Formula; Symmetry; Theory; Result
FeRh5Ir2; I4/mmm; DFT-r2SCAN; abs(m_spin) on Fe (SOC) 3.39 μB
BaAuPuTe3; Cmcm; r2SCAN+rVV10; "abs(m_spin) on Pu (SOC) 4.80 μB; net spin moment with SOC 4.87 μB per formula unit"
Sc2TiPtN; P4/mmm; DFT-r2SCAN; abs(m_spin) on Ti (SOC) 0.27 μB
Cs2LiPa2Se6; C2/m; r2SCAN+rVV10; "abs(m_spin) on Pa (SOC) 0.41 μB; net spin moment with SOC 0.88 μB per formula unit"